| compound | system | method | remark | result |
|---|---|---|---|---|
| polar Pca2₁ phase of ZrO$_{2}$ with 6.25 cat.% Sc and compensating vacancies on 1.56% of O sites | epitaxially strained to the (001) plane of the polar phase at -1% biaxial strain, in its own lowest-energy orientation, single Zr$_{30}$Sc$_{2}$O$_{63}$ SQS | r²SCAN+rVV10 | - | effective coordination number of scandium 6.3; average first-shell bond length of Sc 2.131 Å; effective coordination number of zirconium 6.7; average first-shell bond length of Zr 2.135 Å; effective coordination number of oxygen 3.4; average first-shell bond length of O 2.134 Å |
| monoclinic (P21/c) Hf0.5Zr0.5O2 with Sc on 6.25% of the cation sites and compensating vacancies on 1.56% of the O sites | clamped to the polar phase's (001) plane at -2% biaxial strain, in its own lowest orientation, one quasi-random Hf15Zr15Sc2O63 cell | r²SCAN+rVV10 | - | effective coordination number of scandium 6.1; average first-shell bond length of Sc 2.109 Å; effective coordination number of hafnium 6.6; average first-shell bond length of Hf 2.106 Å; effective coordination number of zirconium 6.6; average first-shell bond length of Zr 2.118 Å |
| Sc-substituted m-phase ZrO$_{2}$ (P21/c) with a Sc cation fraction of 6.25% and a compensating O-vacancy fraction of 1.56% | stress-free, Zr$_{30}$Sc$_{2}$O$_{63}$ SQS supercell, one configuration | r²SCAN+rVV10 | - | effective coordination number of scandium 6.2; average first-shell bond length of Sc 2.129 Å; effective coordination number of zirconium 6.6; average first-shell bond length of Zr 2.138 Å; effective coordination number of oxygen 3.4; average first-shell bond length of O 2.139 Å |
| Sc,F-codoped monoclinic HfO$_{2}$ (P21/c) with Sc on 6.25% of cation sites and F on 3.12% of anion sites | stress-free, Hf$_{30}$Sc$_{2}$O$_{62}$F$_{2}$ SQS supercell, one configuration | r²SCAN+rVV10 | - | effective coordination number of scandium 6.8; average first-shell bond length of Sc 2.142 Å; effective coordination number of hafnium 6.7; average first-shell bond length of Hf 2.125 Å; effective coordination number of oxygen 3.5; average first-shell bond length of O 2.125 Å |
| tetragonal polymorph of ZrO$_{2}$ (P42/nmc) with 3.12% of its cation sites taken by Sc and 3.12% by Nb | stress-free, Zr$_{30}$ScNbO$_{64}$ SQS supercell, one configuration | r²SCAN+rVV10 | - | effective coordination number of scandium 6.5; average first-shell bond length of Sc 2.170 Å; effective coordination number of zirconium 6.7; average first-shell bond length of Zr 2.154 Å; effective coordination number of niobium 4.3; average first-shell bond length of Nb 1.927 Å |
| tetragonal P42/nmc HfO$_{2}$ co-doped with Sc on 3.12% of cation sites and H on 1.56% of anion sites | stress-free, Hf$_{31}$ScO$_{63}$H SQS supercell, one configuration | r²SCAN+rVV10 | - | effective coordination number of scandium 6.6; average first-shell bond length of Sc 2.141 Å; effective coordination number of hafnium 6.6; average first-shell bond length of Hf 2.138 Å; effective coordination number of oxygen 3.3; average first-shell bond length of O 2.139 Å |
| tetragonal polymorph of Hf$_{0.5}$Zr$_{0.5}$O$_{2}$ (P42/nmc) with 12.5% of its cation sites taken by Sc and 12.5% by Ta | stress-free, Hf$_{12}$Zr$_{12}$Sc$_{4}$Ta$_{4}$O$_{64}$ SQS supercell, one configuration | r²SCAN+rVV10 | - | effective coordination number of scandium 6.2; average first-shell bond length of Sc 2.148 Å; effective coordination number of hafnium 6.6; average first-shell bond length of Hf 2.133 Å; effective coordination number of zirconium 6.5; average first-shell bond length of Zr 2.140 Å |
| rutile TiO2 with 4 Sc for Ti and 4 Sb for Ti in 8 formula units | lowest arrangement found, stress-free, space group Cmmm | r²SCAN+rVV10 | not checked against measurements | Sc effective coordination number 5.9; maximum atomic displacement of Sc relative to its ideal position 0.00 Å; maximum atomic displacement of O relative to its ideal position 0.06 Å |
| anatase TiO2 with 2 Sc for Ti and 1 W for Ti in 16 formula units | lowest arrangement found, stress-free, space group P-4m2 | r²SCAN+rVV10 | not checked against measurements; functionals give different space groups | Sc effective coordination number 5.9; maximum atomic displacement of Sc relative to its ideal position 0.02 Å; average bond length d$_{av}$ of W 1.899 Å; minimum bond length around W 1.867 Å; W effective coordination number 5.8; maximum atomic displacement of W relative to its ideal position 0.00 Å |
| anatase TiO2 with 1 Sc for Ti and 1 F for O in 16 formula units | lowest arrangement found, stress-free, space group Pmm2 | r²SCAN+rVV10 | not checked against measurements | Sc effective coordination number 5.9; maximum atomic displacement of Sc relative to its ideal position 0.03 Å; maximum atomic displacement of O relative to its ideal position 0.20 Å; maximum atomic displacement of F relative to its ideal position 0.27 Å |
| tetragonal (P42/nmc) HfO2 with Sc on 12.5% of the cation sites and F on 6.25% of the anion sites | stress-free, one quasi-random Hf28Sc4O60F4 cell | r²SCAN+rVV10 | the tetragonal cell is distorted, and is tetragonal only on average | effective coordination number of scandium 6.6; average first-shell bond length of Sc 2.132 Å; effective coordination number of hafnium 6.7; average first-shell bond length of Hf 2.136 Å; effective coordination number of oxygen 3.4; average first-shell bond length of O 2.133 Å |
| polar orthorhombic (Pca21) HfO2 with Sc on 6.25% of the cation sites and compensating vacancies on 1.56% of the O sites | (111) film at +1% biaxial strain, one quasi-random Hf30Sc2O63 cell | r²SCAN+rVV10 | - | effective coordination number of scandium 6.2; average first-shell bond length of Sc 2.140 Å; effective coordination number of hafnium 6.7; average first-shell bond length of Hf 2.134 Å; effective coordination number of oxygen 3.4; average first-shell bond length of O 2.134 Å |
| HfO$_{2}$:(Sc,Nb) in the polar Pca2₁ phase, on 3.12% and 3.12% of cation sites respectively | stress-free, Hf$_{30}$ScNbO$_{64}$ SQS supercell, one configuration | r²SCAN+rVV10 | - | effective coordination number of scandium 6.7; average first-shell bond length of Sc 2.159 Å; effective coordination number of hafnium 6.8; average first-shell bond length of Hf 2.130 Å; effective coordination number of niobium 6.5; average first-shell bond length of Nb 2.044 Å |
| wurtzite GaN with Sc on 41.7% of the cation sites, with the dopants confined to every second basal plane | stress-free, Ga28Sc20N48 cell | r²SCAN+rVV10 | - | effective coordination number of scandium 4.0; average first-shell bond length of Sc 2.058 Å; effective coordination number of gallium 4.0; average first-shell bond length of Ga 1.978 Å; effective coordination number of nitrogen 3.9; average first-shell bond length of N 2.007 Å |
| antipolar orthorhombic (Pbca) HfO2 with Sc on 12.5% of the cation sites and compensating vacancies on 3.12% of the O sites | stress-free, one quasi-random Hf28Sc4O62 cell | r²SCAN+rVV10 | - | effective coordination number of scandium 6.3; average first-shell bond length of Sc 2.139 Å; effective coordination number of hafnium 6.6; average first-shell bond length of Hf 2.121 Å; effective coordination number of oxygen 3.4; average first-shell bond length of O 2.123 Å |
| TbScO$_{3}$ with the perovskite structure | fully relaxed, space group Pnma | r²SCAN+rVV10 | not checked against measurements | Sc effective coordination number 6; maximum atomic displacement of Sc relative to its ideal position 0.00 Å; maximum atomic displacement of O relative to its ideal position 0.75 Å |
| oxygen-deficient Sc-doped rutile TiO$_{2}$ (2 Ti-site Sc and 1 O vacancy in 8 f.u.) | lowest-energy arrangement considered, (101) film with in-plane lattice parameters fixed to those of IrO$_{2}$, SG P1 | r²SCAN+rVV10 | not checked against measurements | Sc effective coordination number 6; maximum atomic displacement of Sc relative to its ideal position 0.09 Å; maximum atomic displacement of O relative to its ideal position 0.20 Å |
| tetragonal polymorph of ZrO$_{2}$ (P42/nmc) with 6.25% of its cation sites taken by Sc and 6.25% by Nb | stress-free, Zr$_{28}$Sc$_{2}$Nb$_{2}$O$_{64}$ SQS supercell, one configuration | r²SCAN+rVV10 | - | effective coordination number of scandium 6.5; average first-shell bond length of Sc 2.171 Å; effective coordination number of zirconium 6.6; average first-shell bond length of Zr 2.150 Å; effective coordination number of niobium 4.5; average first-shell bond length of Nb 1.942 Å |
| Sc-substituted m-phase HfO$_{2}$ (P21/c) with a Sc cation fraction of 12.5% and a compensating O-vacancy fraction of 3.12% | epitaxially strained to the (001) plane of the polar phase at +2% biaxial strain, in its own lowest-energy orientation, single Hf$_{28}$Sc$_{4}$O$_{62}$ SQS | r²SCAN+rVV10 | - | effective coordination number of scandium 6.1; average first-shell bond length of Sc 2.118 Å; effective coordination number of hafnium 6.5; average first-shell bond length of Hf 2.119 Å; effective coordination number of oxygen 3.4; average first-shell bond length of O 2.120 Å |
| oxygen-deficient Sc-doped rutile TiO$_{2}$ (2 Ti-site Sc and 1 O vacancy in 16 f.u.) | lowest-energy configuration found, zero stress, space group P1 | r²SCAN+rVV10 | not checked against measurements; the rutile cell can't hold a distortion that may lower it | Sc effective coordination number 6; maximum atomic displacement of Sc relative to its ideal position 0.15 Å; maximum atomic displacement of O relative to its ideal position 0.22 Å |
| Sc-doped m-ZrO$_{2}$ (space group P21/c), 6.25 cat.% Sc, with 1.56% compensating and 1.56% uncompensated vacancies on the O sites | stress-free, Zr$_{30}$Sc$_{2}$O$_{62}$ SQS supercell, one configuration | r²SCAN+rVV10 | - | effective coordination number of scandium 6.3; average first-shell bond length of Sc 2.131 Å; effective coordination number of zirconium 6.5; average first-shell bond length of Zr 2.137 Å; effective coordination number of oxygen 3.4; average first-shell bond length of O 2.138 Å |
| polar orthorhombic (Pca21) ZrO2 with Sc on 12.5% of the cation sites and Nb on 12.5% of the cation sites | stress-free, one quasi-random Zr24Sc4Nb4O64 cell | r²SCAN+rVV10 | - | effective coordination number of scandium 6.6; average first-shell bond length of Sc 2.155 Å; effective coordination number of zirconium 6.7; average first-shell bond length of Zr 2.141 Å; effective coordination number of niobium 6.4; average first-shell bond length of Nb 2.038 Å |
| ZrO$_{2}$:(Sc,V) in the polar Pca2₁ phase, on 3.12% and 3.12% of cation sites respectively | stress-free, Zr$_{30}$ScVO$_{64}$ SQS supercell, one configuration | r²SCAN+rVV10 | - | effective coordination number of scandium 6.6; average first-shell bond length of Sc 2.158 Å; effective coordination number of zirconium 6.6; average first-shell bond length of Zr 2.140 Å; effective coordination number of vanadium 4.8; average first-shell bond length of V 1.846 Å |
| perovskite LaScO3 | (001) film at -1% biaxial strain, space group P21/m | r²SCAN+rVV10 | not checked against measurements | Sc effective coordination number 6; maximum atomic displacement of Sc relative to its ideal position 0.00 Å; maximum atomic displacement of O relative to its ideal position 0.58 Å |
| polar orthorhombic (Pca21) Hf0.5Zr0.5O2 with Sc on 18.8% of the cation sites and compensating vacancies on 4.69% of the O sites | stress-free, one quasi-random Hf13Zr13Sc6O61 cell | r²SCAN+rVV10 | the polar phase is strongly distorted; a more distorted form of the stress-free polar phase is lower | effective coordination number of scandium 6.3; average first-shell bond length of Sc 2.144 Å; effective coordination number of hafnium 6.5; average first-shell bond length of Hf 2.122 Å; effective coordination number of zirconium 6.6; average first-shell bond length of Zr 2.140 Å |
| Sc-substituted m-phase Hf$_{0.25}$Zr$_{0.75}$O$_{2}$ (P21/c) with a Sc cation fraction of 6.25% and a compensating O-vacancy fraction of 1.56% | stress-free, Zr$_{23}$Hf$_{7}$Sc$_{2}$O$_{63}$ SQS supercell, one configuration | r²SCAN+rVV10 | - | effective coordination number of scandium 6.1; average first-shell bond length of Sc 2.129 Å; effective coordination number of zirconium 6.6; average first-shell bond length of Zr 2.137 Å; effective coordination number of hafnium 6.8; average first-shell bond length of Hf 2.129 Å |
| Sc-substituted m-phase Hf$_{0.75}$Zr$_{0.25}$O$_{2}$ (P21/c) with a Sc cation fraction of 6.25% and a compensating O-vacancy fraction of 1.56% | stress-free, Hf$_{23}$Zr$_{7}$Sc$_{2}$O$_{63}$ SQS supercell, one configuration | r²SCAN+rVV10 | - | effective coordination number of scandium 6.1; average first-shell bond length of Sc 2.126 Å; effective coordination number of hafnium 6.7; average first-shell bond length of Hf 2.126 Å; effective coordination number of zirconium 6.5; average first-shell bond length of Zr 2.129 Å |
| t-Hf$_{0.5}$Zr$_{0.5}$O$_{2}$ (space group P42/nmc) co-doped with 6.25% Ga and 6.25% Sc on cation sites plus 3.12% compensating V_O per O site | stress-free, Hf$_{14}$Zr$_{14}$Ga$_{2}$Sc$_{2}$O$_{62}$ SQS supercell, one configuration | r²SCAN+rVV10 | - | effective coordination number of scandium 6.7; average first-shell bond length of Sc 2.162 Å; effective coordination number of oxygen 3.4; average first-shell bond length of O 2.133 Å |
| layered hexagonal (held flat) AlN with Sc on 33.3% of the cation sites, with the dopants confined to every second basal plane | stress-free, Al32Sc16N48 cell | r²SCAN+rVV10 | - | effective coordination number of scandium 4.9; average first-shell bond length of Sc 2.074 Å; effective coordination number of aluminum 4.7; average first-shell bond length of Al 2.004 Å; effective coordination number of nitrogen 4.7; average first-shell bond length of N 2.024 Å |
| rutile TiO2 with 2 Sc for Ti and 1 O vacancy in 8 formula units | lowest arrangement found, (110) film at 0% biaxial strain, space group Imm2 | r²SCAN+rVV10 | not checked against measurements; for one orientation of the dopants | Sc effective coordination number 6; maximum atomic displacement of Sc relative to its ideal position 0.10 Å; maximum atomic displacement of O relative to its ideal position 0.16 Å |
| Hf$_{0.5}$Zr$_{0.5}$O$_{2}$:(Sc,P) in the polar Pca2₁ phase, on 3.12% and 3.12% of cation sites respectively | stress-free, Hf$_{15}$Zr$_{15}$ScPO$_{64}$ SQS supercell, one configuration | r²SCAN+rVV10 | - | effective coordination number of scandium 6.5; average first-shell bond length of Sc 2.161 Å; effective coordination number of hafnium 6.6; average first-shell bond length of Hf 2.122 Å; effective coordination number of zirconium 6.6; average first-shell bond length of Zr 2.140 Å |
| tetragonal polymorph of HfO$_{2}$ (P42/nmc) with 3.12% of its cation sites taken by Sc and 3.12% by Ta | stress-free, Hf$_{30}$ScTaO$_{64}$ SQS supercell, one configuration | r²SCAN+rVV10 | - | effective coordination number of scandium 6.3; average first-shell bond length of Sc 2.158 Å; effective coordination number of hafnium 6.6; average first-shell bond length of Hf 2.135 Å; effective coordination number of tantalum 5.2; average first-shell bond length of Ta 1.978 Å |